Calculated properties

1. gaseous GeH(NMe2), name: (dimethylamido)hydridogermanium: binary-encounter-Bethe (BEB) theory on G0W0 levels//ωB97X-D3(BJ) (remark: not checked against measurements) electron-impact ionisation rate coefficient for Maxwellian electrons at kT = 2 eV 6.1e-16 m³/s, electron-impact ionisation rate coefficient for Maxwellian electrons at kT = 3 eV 4e-15 m³/s, electron-impact ionisation rate coefficient for Maxwellian electrons at kT = 5 eV 2.2e-14 m³/s, electron-impact ionisation rate coefficient for Maxwellian electrons at kT = 10 eV 1e-13 m³/s